Calculated properties

MgCd3ZnTe5(11-20) surface (space group R3m), 6.8 Å thick film by DFT-r2SCAN => conduction band minimum below the vacuum level 3.46 eV
ScAgTe2(001) surface (space group P-421m), 13.7 Å thick film by DFT-r2SCAN => conduction band minimum below the vacuum level 4.19 eV
Pb2SO4F2(001) surface (space group C2/c), 16.4 Å thick film by DFT-HSE06 => conduction band minimum below the vacuum level 1.46 eV
NiV2F12 (space group P-1), sheet, 1 layer by DFT-HSE06 => conduction band minimum below the vacuum level 6.66 eV